Calculations on a Cd_{In} center in a sheet of In2Si2P3Br3 (x_Cd = 25%) with HLE16 (remark: doubtful) yield an electron work function of 7.03 eV.

With HSE06, we obtain for ordered BeSe0.5Te0.5 [#115] a lattice parameter a of 3.817 angstrom and a c of 5.386 angstrom.

With r2SCAN, we obtain for the Fe2Ni3Cu (101) surface [#123] (slab thickness = 12.1 Å) an average distance from each atom to its closest neighbor of 2.443 angstrom, a vertical distance between the film's topmost and bottommost nuclei of 11.17 angstrom and a separation of the closest pair of atoms of 2.375 angstrom.

With mBEEF, we obtain for Ta11Nb [#12] a D(E) averaged from about 0.4 eV below to about 0.4 eV above EF of 1.328 states/eV per atom.

With PBEsol, we obtain for a neutral V_{S} center in barium monosulfide (BaS) [#166] (32-atom simulation cell, +0.8% equibiaxial strain parallel to (111)) (remark: doubtful: the moment doesn't fit the electron count, so bands are partly filled on this k-mesh) a total spin moment per cell of 0.750 Bohr magnetons and a maximum local spin moment of 0.015 Bohr magnetons.

Calculations on a neutral V_{K} center in KMnCO3F [#188] (42-atom simulation cell) with TM (remark: not the ground state) yield a total spin moment per cell of 29 Bohr magnetons and a maximum local spin moment of 4.385 Bohr magnetons.

Calculations on the MgVN2 (11-20) surface [#166] (slab thickness = 7.2 Å) with SCAN+rVV10 yield a magnetic moment of 0.13 Bohr magnetons per atom.

Calculations on a La_{Sr} center in Sr2FeAuO6 [#148] (on 1 of 6 sublattice sites) with optPBE-vdW (remark: not the ground state; doubtful: the moment doesn't fit the electron count, so bands are partly filled on this k-mesh) yield a total spin moment per cell of 12.61 Bohr magnetons and a maximum local spin moment of 3.329 Bohr magnetons.

With SCAN+rVV10, we obtain for a Pt_{Al} center (site 3 of 3) in WAl5 [#182] (on 1 of 30 sublattice sites) (remark: doubtful: it includes the strain energy of another functional's geometry) an energy of substitution of -1.83 eV.

Calculations on a sheet of MgSn4ZnO6 with HSE03 (remark: doubtful) yield an E_vac − E_CBM of 2.42 eV.

With r2SCAN, we obtain for a C_{N} center (site 2 of 5) in Ga2Al4N5As [#8] (on 1 of 10 sublattice sites) a lattice parameter a of 17.47 angstrom, a lattice parameter b of 3.182 angstrom, a c of 5.343 angstrom, an average bond length at the dopant site (4 nearest neighbors) of 1.957 angstrom and a relative change in volume per atom of 0.437 %.

With MS1, we obtain for V2AgO6 [#2] a maximum local spin moment of 0.486 Bohr magnetons.

With PBEsol, we obtain for Ni substituting for V in MgVO3 [Cmcm] (25% Ni) (remark: doubtful: the moment doesn't fit the electron count, so bands are partly filled on this k-mesh) a total spin moment per cell of 2.641 Bohr magnetons and a maximum local spin moment of 1.671 Bohr magnetons.

Calculations on LaNi2GeN [#63] with SG4 yield a D(E) averaged from about 0.2 eV below to about 0.2 eV above EF of 0.582 states/eV per atom.

Calculations on Y2ScTe2 [#127] with PBEsol yield a formation energy per atom of -1.06 eV atom⁻¹.

With HSE06, we obtain for ordered Bi2Si0.5Ge0.5O5 [#8] a median energy of optical excitations of 8.258 eV.

With r2SCAN, we obtain for the WRu3CoSi5 (110) surface [#99] (slab thickness = 6.2 Å) a D(E) averaged from about 0.2 eV below to about 0.2 eV above EF of 0.577 states/eV per atom.

Calculations on the Y5Au4Al (110) surface [#123] (slab thickness = 10.1 Å) with r2SCAN yield an average distance from each atom to its closest neighbor of 2.977 angstrom, a vertical distance between the film's topmost and bottommost nuclei of 7.737 angstrom and a separation of the closest pair of atoms of 2.917 angstrom.

Calculations on GaGeO3 [#162] with r2SCAN yield a hole effective mass mh* harmonically averaged over directions of 0.868 m0.

With LDA, we obtain for a Ti_{Ir} center in D019 WIr3 [#194] (on 1 of 18 sublattice sites) (remark: doubtful: it includes the strain energy of another functional's geometry) an energy of substitution of -0.46 eV.

With AM05, we obtain for the FeAlGe (001) surface [#129] (slab thickness = 21.9 Å) (remark: doubtful: it includes the strain energy of another functional's geometry) an E_surf of 1.54 J m⁻².

With r2SCAN+D3(BJ), we obtain for the (010) surface of CaNbBi2O8 [Cmmm] (10.7 Å film) a D(E) averaged from about 0.2 eV below to about 0.2 eV above EF of 0.154 states/eV per atom.

With HSE06, we obtain for a neutral Ni_{i} center in NiSe2V2O10 [#2] (30-atom cell, chemical potentials of the pure elements) a formation enthalpy of -1.11 eV.

With optB88-vdW, we obtain for a W_{Nb} center in NbVSb4 [#8] (on 1 of 6 sublattice sites) a D(E) averaged from about 0.4 eV below to about 0.4 eV above EF of 0.390 states/eV per atom.